Computed values

formula, space group, functional, Hill-averaged shear modulus G_H [GPa], polycrystalline Young's modulus (Hill) [GPa], C11 [GPa], C12 [GPa], C13 [GPa], C33 [GPa]
Cr2FeN, P63/mmc, PET-OMat-S (machine-learned potential), 46.23, 129.5, 262.1, 180.7, 179.2, 384.1
VTi2Si2C5, P3m1, MACE-MPA-0 (machine-learned potential), 65.76, 171.8, 296.1, 134.9, 79.89, 196.7